## CCdN2 (R-3m), -1.6% isotropic strain within the (0001) plane
PBEsol results
calculated band gap Eg: 2.20 eV